DFT results

Formula	Symmetry	Method	Result
Cl6 Pa1 Sc1	#12	r2SCAN+rVV10	electron mass within layers 0.57 m_e; electron density of states mass 4.4 m_e; effective density of conduction states at 300 K 2.3e+20 per cm³; distance to the next conduction band of its spin 0.06 eV; hole mass 1.2 m_e; hole mass within layers 0.81 m_e
Br1 Li1 O2 Te1	#11	r2SCAN+rVV10	electron mass within layers 0.75 m_e; electron density of states mass 4.8 m_e; effective density of conduction states at 300 K 2.6e+20 per cm³; distance to the next conduction band 0.85 eV; hole mass 1.2 m_e; hole mass within layers 0.94 m_e
NaC3H2O3N3·H2O	#2	r2SCAN+rVV10	electron mass within layers 5.3 m_e; electron density of states mass 7.3 m_e; effective density of conduction states at 300 K 4.9e+20 per cm³; distance to the next conduction band 0.11 eV; hole mass 18 m_e; hole mass within layers 20 m_e
Br2 Cl6 Os1	#14	r2SCAN+rVV10	electron mass within layers 3.9 m_e; electron density of states mass 5.8 m_e; effective density of conduction states at 300 K 3.5e+20 per cm³; distance to the next conduction band of its spin 0.03 eV; hole mass 1.4 m_e; hole mass within layers 0.95 m_e
CrSb2S4Br	C2/m	r2SCAN+rVV10	electron mass within layers 1.3 m_e; electron density of states mass 2.3 m_e; effective density of conduction states at 300 K 9e+19 per cm³; distance to the next conduction band of its spin 0.23 eV; hole mass 0.84 m_e; hole mass within layers 0.64 m_e
Bi2Se2S	Pnma	r2SCAN+rVV10	electron mass within layers 0.81 m_e; electron density of states mass 0.89 m_e; effective density of conduction states at 300 K 2.1e+19 per cm³; distance to the next conduction band 0.17 eV; hole mass 1.1 m_e; hole mass within layers 0.88 m_e
F1 I2 In1	#71	r2SCAN+rVV10	electron mass within layers 0.53 m_e; electron density of states mass 0.74 m_e; effective density of conduction states at 300 K 1.6e+19 per cm³; distance to the next conduction band 4.76 eV; hole mass 1.4 m_e; hole mass within layers 1.1 m_e
F3 O1 Os1	#63	r2SCAN+rVV10	electron mass within layers 0.42 m_e; electron density of states mass 3.4 m_e; effective density of conduction states at 300 K 1.6e+20 per cm³; distance to the next conduction band of its spin 0.00 eV; hole mass 0.98 m_e; hole mass within layers 0.65 m_e
Cl1 Ge1 Sb1	#10	r2SCAN+rVV10	electron mass within layers 0.21 m_e; electron density of states mass 0.37 m_e; effective density of conduction states at 300 K 5.7e+18 per cm³; distance to the next conduction band 1.38 eV; hole mass 0.33 m_e; hole mass within layers 0.23 m_e
Ga1 S3 Sb1	#62	r2SCAN+rVV10	electron mass within layers 0.63 m_e; electron density of states mass 0.72 m_e; effective density of conduction states at 300 K 1.5e+19 per cm³; distance to the next conduction band 0.38 eV; hole mass 1.3 m_e; hole mass within layers 0.88 m_e
RbLiSnS2	C2/m	r2SCAN+rVV10	electron mass within layers 0.30 m_e; electron density of states mass 0.39 m_e; effective density of conduction states at 300 K 6.1e+18 per cm³; distance to the next conduction band 0.53 eV; hole mass 1.7 m_e; hole mass within layers 2.0 m_e
Br3 Dy1	#12	r2SCAN+rVV10	electron mass within layers 0.93 m_e; electron density of states mass 1.3 m_e; effective density of conduction states at 300 K 3.6e+19 per cm³; distance to the next conduction band 0.20 eV; hole mass 1.7 m_e; hole mass within layers 4.2 m_e